Na2ZnGeO4 (#20), (010) surface plane, 7.7 Å thick layer
functional: DFT (PBEsol)
surface energy per unit area: 1.05 J/m2

In6As4SbP (#8)
functional: PET-OMat-S (machine-learned potential)
incompressibility: 47 GPa

In2AlN3 (#156), neutral missing Al atom, 24-atom supercell
functional: r2SCAN meta-GGA
mean outward relaxation of the nearest neighbours around the defect: 0.366 Å
largest displacement of a host atom: 0.387 Å

orthorhombic PtSi, (001) surface plane, 5.9 Å thick layer
functional: DFT (PBEsol)
average nearest-neighbor distance: 2.439 Å
geometric slab thickness excluding atomic radii: 4.884 Å
minimum interatomic distance: 2.425 Å